Simulation summary

[GGA-PBEsol] Pt3Zn2O8 (platinum zinc oxide) in C2/m: hole mass (harmonic mean over directions) = 1.506 m_e
[vdW-DF] Cr-Fe-Co-Ga compound CrFeCoGa in F-43m, (110) surface, 4.0 Å thick film (remark: doubtful): work function = 4.54 eV